Calculated properties

Q: What does ωB97X-D3(BJ) give for the gas-phase abstraction reaction of In(CH3)3 with NH2 to give In(CH2)(CH3)2 and NH3?
A: The Hirshfeld charge q(In) in the first product is 0.58 e, the new N–H bond length in the second product is 1.01 Å, the Mayer bond index for the N-H bond formed in the second product is 1.00 and the charge on the nitrogen centre in the second product by Hirshfeld partitioning is -0.33 e.